Simulation summary

| compound | symmetry | functional | remark | energy of mixing from Y2O3 and In2O3 in the P21/m structure [meV/atom] |
|---|---|---|---|---|
| YIn3O6 | Pm, No. 6 | SevenNet-0 (machine-learned potential) | doubtful: the cell and its end members may not have kept one structure | -0.550 |